transition-state theory on optB88-vdW//r2SCAN+rVV10 run on NH2-covered SiO2(101) in the α-cristobalite phase with an areal density of 4.9 NH2/nm², MoCl5 adsorbed, supercell area 1.63 nm², p_gas = 10 Pa (remark: not checked against measurements; the slab has a lower form; the surface is metastable, as it has a lower form) finished: log10 of the equilibrium fractional coverage by the intact molecule at 250 °C, ignoring reactions = -0.1
transition-state theory on rev-vdW-DF2//r2SCAN+rVV10 run on pristine Ru(0001), tricarbonyl(1,3-cyclohexadiene)ruthenium adsorbed, supercell area 1.01 nm², p_gas = 10 Pa (remark: this method missed its lab check on desorption) finished: log10 of the equilibrium fractional coverage by the intact molecule at 250 °C, ignoring reactions = 0.0
transition-state theory on r2SCAN+rVV10 run on pristine W(110), HfCl4 adsorbed on a full inhibitor layer of bis(dimethylamino)dimethylsilane (bound by SiMe2(NMe2)2 → SiC4H12N* + C2H6N*; 1.3 per nm²), supercell area 1.48 nm², p_gas = 10 Pa (remark: not checked against measurements; it binds more strongly between the inhibitors; rates may be too high at low temperature; with estimated vibrations) finished: log10 of the equilibrium fractional coverage by the intact molecule at 250 °C, ignoring reactions = -9.2
transition-state theory on optB88-vdW//r2SCAN+rVV10 run on β-Si3N4(0001) with 6.0 OH/nm² and 6.0 NH/nm², 3-hexyne adsorbed, supercell area 1.50 nm², p_gas = 10 Pa (remark: not checked against measurements; the slab has a lower form) finished: log10 of the equilibrium fractional coverage by the intact molecule at 250 °C, ignoring reactions = -6.3
transition-state theory on r2SCAN+rVV10 run on OH-terminated amorphous Al2O3 (7.2 OH nm⁻²), MoOCl4 adsorbed on a full inhibitor layer of acetic acid (bound by AcOH + OH* → C2H3O2* + H2O; 5.4 per nm²), supercell area 1.11 nm², p_gas = 10 Pa (remark: not checked against measurements; one patch of a glass that a learned potential made; the reference layer relaxed to a lower form; the slab has a lower form; with estimated vibrations) finished: log10 of the equilibrium fractional coverage by the intact molecule at 400 °C, ignoring reactions = -6.2
transition-state theory on r2SCAN+rVV10 run on bare TiN(100) slab, RuO4 adsorbed on a full inhibitor layer of pyridine (bound by pyridine → C5H4N* + ½ H2; 4.5 per nm²), less one molecule per cell,, supercell area 1.78 nm², p_gas = 10 Pa (remark: not checked against measurements; its electronic state is in doubt; with estimated vibrations) finished: log10 of the equilibrium fractional coverage by the intact molecule at 250 °C, ignoring reactions = 0.0
transition-state theory on optB88-vdW//r2SCAN+rVV10 run on bare Cu(111), tetrakis(dimethylamido)hafnium adsorbed on a full inhibitor layer of 1,2,4-triazole (bound by triazole → C2H2N3* + ½ H2; 5.4 per nm²), 1.48 nm² cell, gas at 10 Pa (remark: not checked against measurements; with estimated vibrations) finished: log10 of the equilibrium fractional coverage by the intact molecule at 250 °C, ignoring reactions = 0.0
transition-state theory on optB88-vdW//r2SCAN+rVV10 run on OH-terminated amorphous Ta2O5 (4.7 OH nm⁻²), HfCl4 adsorbed on a full inhibitor layer of trimethoxy(propyl)silane (bound by Si(nPr)(OMe)3 + H* → SiC5H13O2* + CH4O; 1.6 per nm²), supercell area 1.27 nm², p_gas = 10 Pa (remark: not checked against measurements; one patch of a glass that a learned potential made; the slab has a lower form; with estimated vibrations) finished: log10 of the equilibrium fractional coverage by the intact molecule at 250 °C, ignoring reactions = 0.0